DFT results

We ran RPBE on a single Cu adatom at an In-substituted close-packed step of Cu(100), with every second edge atom replaced by In (remark: the adatom is metastable, as it's lower once it enters or rearranges the surface; the added element's arrangement is assumed) and found that its step attachment energy at the ascending step edge, relative to the terrace (negative if bound to the step) is -0.353 eV.